DFT results

W2Pt2AgAu [Imma]
functional: LDA
density of states within about 0.4 eV of the Fermi energy: 0.425 states/eV per atom

Pt5Ni [P4/mmm], ferromagnetic
functional: GGA-PBEsol
density of states within about 0.4 eV of the Fermi energy: 1.532 states/eV per atom
spin polarisation of the electronic states near the Fermi level: -9.25 %
maximum site-projected spin moment: 0.540 Bohr magnetons

cubic perovskite BaNbO3 [Pm-3m]
functional: HSE
remark: doubtful: it includes the strain energy of another functional's geometry
formation energy: -2.96 eV/atom

TaMnAl2 [P4/mmm]
functional: r²SCAN
remark: doubtful: it relaxed to a cell whose proportions differ from the given one's by over 8%
formation energy: -0.30 eV/atom

WMo2SiN2 [P4mm]
functional: sX-LDA
calculated band gap: 0.00 eV

Sn3Pb3C4Ge2 [Pmm2], ε = -3% along [100], all other strain components zero
functional: WC
density of states within about 0.4 eV of the Fermi energy: 0.158 states/eV per atom

Mn6FeGaC2 [Fm-3m]
functional: GGA-PBEsol
net magnetic moment μ: 1.47 μ_B/atom

C8H10N2O3 [Cc], 4 GPa
functional: rVV10
min. optical phonon freq. at Γ (imag. as negative): 73.90 cm-1

MnFe2MgN [P4/mmm], (001) biaxial strain, ε = +2%
functional: GGA-PBEsol
density of states within about 0.2 eV of the Fermi energy: 0.817 states/eV per atom
spin polarisation of the electronic states near the Fermi level: -39.74 %
maximum site-projected spin moment: 1.630 Bohr magnetons
magnetocrystalline anisotropy K per atom (K > 0 for an easy axis): -0.024 meV per atom
magnetocrystalline anisotropy energy density (positive for an easy axis): -0.347 MJ/m³
orbital magnetic moment μ_L of the most magnetic species: 0.034 Bohr magnetons

Zr10PdPt [C2/m]
functional: PET-OMAD-S (machine-learned potential)
bulk modulus K: 92 GPa

La4InGaN2 [P-6m2]
functional: HSE
volume: 25.2 Å³/atom

Ag2MgSnSTe3 [Cc]
functional: HISS
conduction-band effective mass: 0.16 m_0